Within GGA-PBEsol, Nb5Ni (P4/mmm) is found to have a C33 of 278.5 GPa, a C44 of 26.32 GPa, a Poisson's ratio from the Hill-averaged bulk and shear moduli of 0.413, a polycrystalline longitudinal sound velocity of 5.177 km/s, a transverse wave speed c_T in a polycrystalline solid of 1.992 km/s and a Debye temperature Θ_D from the average sound velocity of 264.8 K. Within GGA-PBEsol, InSbF6 (C2/m) (applied [100]–[010] shear of +2.25%) (remark: without LO-TO splitting) is found to have a top zone-centre optical mode of 537 cm-1. IrRhPt10 (I4/mmm) (biaxially strained by -1.5% in the (001) plane) was studied in optB86b-vdW, where its calculated band gap equals 0.0 eV. Within r²SCAN+rVV10, Sr2HgI4 (R-3m) is found to have an effective mass of electrons of 0.82 m_e. Within AM05, Sr4GeSeI2 (P2/m) (at the lattice parameters of Sr4GeTeI2) is found to have a calculated band gap of 0.3 eV. ScGaAl2N4 (Cm) was studied in GGA-PBEsol, where its effective mass of electrons equals 0.29 m_e. FrFeF6 (R-3) (at the lattice parameters of FrOsF6) was studied in HSE (remark: without LO-TO splitting), where its top zone-centre optical mode equals 681 cm-1. Within SCAN, PdAuNiSn (P3m1) is found to have a ΔH_f of -0.1 eV per atom. Within TM, Ca2BiSb2 (Immm) is found to have a calculated band gap of 0.0 eV. Ag2CdGeS2Te2 (Fmm2) was studied in LAK (remark: doubtful: it includes the strain energy of another functional's geometry), where its ΔH_f equals -0.3 eV per atom. KLi2As (R-3m) was studied in GGA-PBEsol, where its Debye temperature Θ_D from the average sound velocity equals 303.5 K. Cs4KH5 (R-3m) was studied in GGA-PBEsol, where its C13 equals 6.71 GPa, its C33 equals 19.26 GPa, its C44 equals 10.21 GPa, its Poisson's ratio from the Hill-averaged bulk and shear moduli equals 0.210, its polycrystalline longitudinal sound velocity equals 2.508 km/s and its transverse wave speed c_T in a polycrystalline solid equals 1.520 km/s. Within r²SCAN, NaTe (P-1) is found to have an average volume per atom of 36 Å³ per atom. Within GGA-PBEsol, CaMgSeS (Amm2) (remark: doubtful) is found to have a harmonic average of the effective mass of holes over crystal directions of 0.435 m_e. Within r²SCAN, Mg3Cd2HgTe6 (P3m1) is found to have a mass density of 5.055 g/cm3, a mean NN distance of 2.816 Å, a lattice parameter a of 4.609 Å, a lattice constant c of 22.57 Å and an average Te-site bond length (4 nearest neighbors) of 2.822 Å. ZrV4W (F-43m) was studied in HSE (remark: without LO-TO splitting), where its top zone-centre optical mode equals 316 cm-1. Within MS0, Ca2SiGeO6 (Fm-3m) is found to have an effective mass of electrons of 0.29 m_e. NbMoS4 (Amm2) was studied in r²SCAN+D3(BJ), where its frequency of the lowest Γ-point optical mode (negative values denote imaginary frequencies) equals 154.3 cm-1. Within mBEEF, La2ZrInO (P4/mmm) is found to have a ΔH_f of -1.4 eV per atom. YIn2Al (P4/mmm) was studied in HSE, where its C44 equals 34.98 GPa, its Poisson's ratio from the Hill-averaged bulk and shear moduli equals 0.258, its polycrystalline longitudinal sound velocity equals 4.242 km/s, its transverse wave speed c_T in a polycrystalline solid equals 2.422 km/s and its Debye temperature Θ_D from the average sound velocity equals 282.8 K. MnPbO3 (R-3) was studied in vdW-DF-cx, where its calculated E_g (direct) equals 1.685 eV. WIr2In (P4/mmm) was studied in GGA-PBEsol, where its frequency of the lowest Γ-point optical mode (negative values denote imaginary frequencies) equals 99.14 cm-1, its basal-plane resistivity due to electron-phonon scattering at 300 K equals 11.31 micro-ohm cm, its e-ph resistivity at 300 K (I ∥ c) equals 8.975 micro-ohm cm, its λ_ep equals 0.399 and its electron MFP at 300 K equals 10.79 nm. ZrScRu2Co4C2 (I4/mmm) was studied in HSE, where its magnetic moment per atom equals 0.3 μ_B/atom. When unstrained Bi2O3 (P21/c) is measured, the refractive index is 2.45 (at 589 nm). Within r²SCAN+D4, HP-Bi2O3 (P31c) (-1.6% biaxial strain in the (0001) plane) is found to have an average electronic part of the relative permittivity of 6.609, a long-wavelength index of refraction (isotropic average) of 2.571 and a birefringence Δn (n_e − n_o) of 0.021.